Simulation summary

[r2SCAN shifted to the HSE06 gap] Yb4OCl6 [P63mc]: n(E ⊥ c) at 589 nm = 1.99, refractive index along the c axis at 589 nm = 2.03
[r2SCAN shifted to the HSE06 gap] ScFeSr2AsO3 [P4/nmm]: n(E ⊥ c) at 589 nm = 3.61, refractive index along the c axis at 589 nm = 2.53
[r2SCAN shifted to the HSE06 gap] Al4CON2 [I-42m]: n(E ⊥ c) at 589 nm = 2.17, refractive index along the c axis at 589 nm = 2.16
[r2SCAN shifted to the HSE06 gap] ZrTm3Na3S8 [R-3m]: n(E ⊥ c) at 589 nm = 2.50, refractive index along the c axis at 589 nm = 2.28
[r2SCAN shifted to the HSE06 gap] MgRu2O6 [P42/mnm]: n(E ⊥ c) at 589 nm = 3.34, refractive index along the c axis at 589 nm = 4.81
[r2SCAN+rVV10 shifted to the HSE06 gap] SbAsTe3 [C2/m]: n_b(589 nm) = 4.42, index of refraction at 589 nm for light polarized 5° from the c-axis = 5.54, refractive index at 589 nm nearly normal to the bc plane = 6.08
[r2SCAN+U shifted to the HSE06 gap] Pb2VO(PO4)2 [P21/c]: index of refraction at 589 nm for light polarized 3° from the c-axis = 1.87, n_b(589 nm) = 1.88, refractive index at 589 nm nearly normal to the bc plane = 1.98
[r2SCAN shifted to the HSE06 gap] TaGdPb2O6 [C2/m]: n_b(589 nm) = 2.42, index of refraction at 589 nm for light polarized 16° from the c-axis = 2.43, RI at 589 nm (vibration direction 19° from a) = 2.49